DFT results

SrCd (Pm-3m) by DFT (LDA) → DOS within ~0.2 eV of EF 0.661 states/eV per atom, mean magnitude of the group velocity on the Fermi surface 5.826 10⁵ m/s